Crystal & Symmetry & Case & Theory & Calculated minimum direct band gap [eV] \\
\hline
PbCdTe2 & R-3m & (11-20) surface, 9.0 Å film & DFT-PBE & 1.210 \\